Computed values

CaSb3O6 (R-3) was studied in r²SCAN+rVV10, where its hyperbolic bandwidth equals 0.30 eV, its C* value in CIELAB colour space equals 6, its lightness in CIE L*a*b* colour space equals 43, its CIELAB red–green component equals 6, its b* (yellowness/blueness) equals 1 and its lowest plasma energy ħω_p over all polarisations equals 0.95 eV. The (103) surface of Sc3TiNi4 (P4/mmm) (no spin) was studied in r2SCAN meta-GGA, where its specific surface energy equals 1.65 J m-2. Within HSE06 hybrid DFT, BaAgTeF (P4/nmm) is found to have a theoretical direct band gap of 2.51 eV. A (11-20)-oriented surface of calciotantite (CaTa4O11) was studied in r²SCAN+rVV10, where its ionization energy equals 7.41 eV. MgCdZn2O4 (Pc) was studied in HSE06 hybrid DFT, where its mean atomic volume equals 12.9 Å³/atom. Within r²SCAN+rVV10, Y5Ge2Bi2 (Cmce) is found to have a spin polarization of the current (negative for minority spin) of 0.00 %, a vF (rms) of 2.22 10⁵ m/s, a lowest plasma frequency ωp along any direction of 1.27 eV, a resistivity–mean free path product of 37.7 10⁻¹⁶ Ω m², a (ρλ)_min (best transport axis) of 30.6 10⁻¹⁶ Ω m² and a resistivity–mean free path product along the least favorable axis of 59.8 10⁻¹⁶ Ω m². Within r2SCAN meta-GGA, gamma-Ge3N4 (Fd-3m) is found to have a mass per unit volume of 6.56 g/cm3, an energy above the lowest-energy combination of other phases of 108 meV atom⁻¹ and a crystal binding energy relative to isolated atoms of 4.46 eV per atom. Experiment gives Ge3N4 (Fd-3m) a density of 6.57 g/cm³ (γ, spinel). Within r²SCAN, with HSE06's ε∞, MnGa4O8 (C2/m) is found to have a highest optical phonon frequency for q → 0 including the nonanalytic term of 810 cm⁻¹. The (100) surface of Ca7Tl2AlO2 (Cmmm) was studied in r²SCAN+rVV10, where its work function Φ equals 3.05 eV. Ca3VN3 (Cmcm) was studied in DD-r²SCANH, where its theoretical energy gap equals 2.07 eV. Zr6CN2 (P-31m) was studied in r2SCAN meta-GGA, where its mean interband contribution to Im ε between 800 and 2500 nm equals 22.8, its mean absorption cross section per unit volume of a small sphere in water at wavelengths from 700 to 1350 nm equals 6.3 μm² per μm³ and its mean absorption cross section per unit volume of a small sphere in water at wavelengths from 400 to 700 nm equals 16.3 μm² per μm³. CuNbTe2 (P21/m) was studied in rev-vdW-DF2, where its enthalpy of formation equals -0.32 eV per atom. HfGeTe4 (Cmc21) was studied in HSE06 hybrid DFT, where its theoretical direct band gap equals 0.87 eV. Within BSE on r²SCAN, NOBr (P21/c) is found to have a linear dichroism in N K-edge XAS of 16.56 Mb and an energy of the first N K-edge peak below the conduction band minimum (BSE) of 3.1 eV. Within r2SCAN meta-GGA, Sc5Hf5Ge6 (Amm2) is found to have a theoretical energy gap of 0.00 eV. HgSbAs (R3m) was studied in r2SCAN meta-GGA, where its lowest plasma energy ħω_p over all polarisations equals 2.09 eV, its second-largest principal plasma energy ħω_p as a fraction of the largest equals 0.83, its integrated solar absorptance A_sol of an optically flat surface equals 56 %, its visible light transmission (VLT) at 10 nm film thickness equals 22 %, its plasmonic figure of merit −ε′/ε″ at 633 nm equals 0.00 and its R(633 nm) equals 44 %.